[r2SCAN+rVV10] Si22C22O33H66 model of organosilicate glass (SiCOH) with a methyl-to-silicon ratio of 1, reaction Si-O + H2S → Si-SH + H-O of one molecule with one Si-O bond, at one 1.63 Å bond picked for a low transition state, with the attacked Si bonded to 3 O and 1 C, and the leaving O to 2 Si at an angle of 132° to the bond (remark: not checked against measurements; the glass is a bond-switching model): pre-reactive complex energy relative to the separated reactants (free molecule and empty glass) = -0.41 eV
[r2SCAN on r2SCAN+rVV10 geometries] bare β-Si3N4(0001), C atom (in C5MoO5; bonded to O and Mo, and to N of the surface; C-O 1.35 Å, C-Mo 2.46 Å, C-surface N 1.33 Å) of reacted Mo(CO)6 (split into C5MoO5 (on N and Si) and CO (on N and Si)), coverage 0.67 per nm² (remark: the surface is metastable, as it has a lower form; other products may be lower; less sure, as electrons probably drifted into a level that the hole pulls down): q_Bader(C) with the core hole (hole charge included) = 0.11 e, adsorbate's uptake of Bader electrons in response to core ionisation (overstates the charge transfer) = 1.10
[HSE06 on r2SCAN geometries] amorphous Ga-Zn oxide (Ga:Zn = 1:1), Zn atom (bonded to 4 O; 3.42 Å from the defect) at interstitial H (charge -1; as H on metal; nearest metals Zn at 1.6 Å, Zn at 1.8 Å, Ga at 2.9 Å, Zn at 3.2 Å and Zn at 3.3 Å) (remark: such values missed their lab check; a learned potential made the glass; usually not the lowest form at this charge; the sign means little, as η is near 1): electric quadrupole interaction constant C_Q(⁶⁷Zn) = 32.6 MHz
[r2SCAN+rVV10 on rescaled rev-vdW-DF2 geometries] Ru(10-11) with one Ru atom 2.3 Å below the surface replaced by Ti (remark: the same calculation in rev-vdW-DF2 missed its lab check on pure metals): Ti-for-Ru substitution energy vs. solid titanium and ruthenium = -1.45 eV, segregation energy E_seg with respect to the same type of site at a depth of 4.4 Å (negative if this site is favoured) = -0.29 eV
[HSE06//r2SCAN+rVV10] HF-adsorbed α-quartz SiO2(0001) (2.8 molecules/nm², initially bare with Si–O–Si termination), removal of one surface atom as H2O(g), 1.44 nm² cell (remark: not checked against measurements; a rebuilt layer, which a real surface needn't reach; an upper bound): energy cost of removal at the easiest site found, with any ligands abstracted from the surface = 1.87 eV
[PBEsol] ZrN (Fm-3m), randomly placed S atoms on N sites, 2.9 per 100 lattice sites, or 6% of the N sites: crystallographic density Dx = 7.28 g/cc, volume dilatation referred to a perfect lattice of as many sites (uncertain by no less than 0.5 percentage points) = 2.6 %
[r2SCAN] NiAl3 (Pnma), cementite-type structure, axes c < a < b, in tension along [010], other stresses relaxed: tensile modulus at low strain = 168 GPa
[r2SCAN+rVV10] amorphous ZrSiO4, reaction Si-O + NH3 → Si-NH2 + H-O of one molecule with one Si-O bond, at one 1.68 Å bond picked for a low product, with the attacked Si bonded to 4 O, and the leaving O to 1 Si and 2 Zr at angles of 101° and 129° to the bond, in the product (remark: a learned potential made the glass; other bonds change too): atoms-in-molecules (AIM) charge on the Si undergoing attack = 3.20 e, QTAIM charge of the leaving O atom = -1.30 e, Bader charge on the N atom of the molecule = -1.64 e, q_Bader(transferred H) = 0.64 e
[LAK on r2SCAN geometries] In-Ga-Zn oxide (amorphous, 2:3:1 metal atomic ratio), Ga atom (bonded to 4 O; 2.95 Å from the defect) at interstitial H (charge -1; as a hydroxyl; nearest metals Ga at 2.3 Å, In at 2.8 Å, In at 2.8 Å, In at 2.9 Å and Ga at 2.9 Å) (remark: such values missed their lab check; a learned potential made the glass; metals trap two of the electrons, and in HSE06 such forms are almost never as stable as charge +1; includes a lasting rearrangement of the glass): ⁷¹Ga quadrupole coupling C_Q (eQV_zz/h) = 14.0 MHz
[r2SCAN] GaP (F-43m), interstitial Cu at the P core of the 30° Shockley partial, Burgers vector 1/6⟨112⟩, line along ⟨110⟩, glide plane (111), core structure: glide set, with its core atoms paired along the line, one defect per 15.4 Å of line: nearest-neighbor distance of Cu at the dislocation core, charge state -1 = 2.19 Å, Löwdin atomic charge of Cu at the dislocation core (defect charge state -1) = 0.73 e, core-centre distance of the minimum-energy site, charge -1 = 0.8 Å, excess Voronoi volume of its most stable site in the clean dislocation core, for charge state -1 = 2.0 %
[PBE0-D3(BJ)/SMD//B3LYP-D4] aqueous Si-N bond rupture in the Si(OSiH3)2(NH2)-NHSiH3 cluster model of Si oxynitride with H2PO4⁻ as the etching species, 3 further explicit waters, etchant at 1 mol/L, associative path (remark: this method missed its lab check; probably overstates the barrier, as another protonated group would leave first; ωB97M-V's Si-N barriers are far below those from measured etch rates): Δ‡G at 25 °C (greatest increase from the reactants or any preceding local minimum) = 43.8 kJ mol⁻¹, common logarithm of the transition-state theory (TST) rate per bond per second in 1 molar etchant at 25 °C = 5.1
[DD-PBE0 on r2SCAN geometries] interstitial Ir in amorphous La2Hf2O7, mean over cells' lowest sites (remark: not checked against measurements; a learned potential made the glass): (+2/+3) thermodynamic transition level above the valence band edge = 2.17 eV, (+1/+2) thermodynamic transition level above the valence band edge = 2.61 eV, (-1/+1) thermodynamic transition level above the valence band edge = 3.49 eV